PBEsol predicts that Ta8Nb2Pt (space group C2/m) has an electronic density of states near the Fermi level (within about 0.4 eV) of 0.911 states/eV per atom. LDA predicts that W3NbS2Se4Te2 (space group P3m1) has an electronic density of states near the Fermi level (within about 0.4 eV) of 0.291 states/eV per atom. PBEsol gives Hf4Pd2AgAu5 (space group I4mm) (I4mm order with 50% unlike pairs) an electronic density of states near the Fermi level (within about 0.4 eV) of 0.331 states/eV per atom and an E_rel (reference: I4mm ordering, 40% unlike pairs) of -3.337 meV per atom. PBEsol predicts that IrCo3Ni (space group Imm2) ((010) plane strained biaxially by +1%) has an electronic density of states near the Fermi level (within about 0.4 eV) of 1.330 states/eV per atom, a maximum atom-resolved spin moment of 1.626 Bohr magnetons, an E(ε) − E(0) of 2.382 meV per atom and a mean in-plane stress (negative in compression) of 3.442 GPa. N12 predicts that Nb10Mo (space group C2/m) (2 GPa) has an electronic density of states near the Fermi level (within about 0.4 eV) of 1.318 states/eV per atom. rev-vdW-DF2 predicts that TaNb2WS8 (space group Imm2) has an electronic density of states near the Fermi level (within about 0.4 eV) of 0.589 states/eV per atom. HISS predicts that Ta3NbRu2 (space group Pm) has an electronic density of states near the Fermi level (within about 0.4 eV) of 0.513 states/eV per atom. HSE06 gives Sr2YO3 (space group P-3m1) (P-3m1 site ordering, fraction of unlike pairs = 17%) an electronic density of states near the Fermi level (within about 0.4 eV) of 0.167 states/eV per atom. r²SCAN gives Sc4Te3Se (space group Pm-3m) (Imma site ordering, fraction of unlike pairs = 50%) an electronic density of states near the Fermi level (within about 0.4 eV) of 0.821 states/eV per atom. mBEEF predicts that Rh6SnPb (space group C2/m) (Cmmm-type ordering) has an electronic density of states near the Fermi level (within about 0.4 eV) of 1.019 states/eV per atom. r²SCAN gives FeCoSi (space group Pnma) ((010) plane strained biaxially by -1.2%) an electronic density of states near the Fermi level (within about 0.4 eV) of 0.747 states/eV per atom, a spin polarization P close to the Fermi level of -53.46 % and a maximum atom-resolved spin moment of 2.189 Bohr magnetons. optB86b-vdW predicts that silicon ditelluride (space group Pa-3) (under uniaxial strain of -0.8% in the [111] direction) has an electronic density of states near the Fermi level (within about 0.4 eV) of 0.591 states/eV per atom. PBEsol gives MnCu2Zn (space group P4/mmm) (-1.5% biaxial strain in the (001) plane, other dimensions held) an electronic density of states near the Fermi level (within about 0.4 eV) of 0.627 states/eV per atom, a maximum atom-resolved spin moment of 3.030 Bohr magnetons, an E(ε) − E(0) of 4.580 meV per atom and a mean in-plane stress (negative in compression) of -4.037 GPa. PBEsol predicts that Ba5YC6 (space group C2/m) (3 GPa) has an electronic density of states near the Fermi level (within about 0.4 eV) of 1.093 states/eV per atom. LDA predicts that VHf3S4Te4 (space group P3m1) (shear strain of +2.4% between the [11-20] and [0001] directions) has an electronic density of states near the Fermi level (within about 0.4 eV) of 0.424 states/eV per atom, a spin polarization P close to the Fermi level of 29.92 % and a maximum atom-resolved spin moment of 1.382 Bohr magnetons. GAM gives PtPdNiSi3 (space group Pm) an electronic density of states near the Fermi level (within about 0.4 eV) of 0.297 states/eV per atom.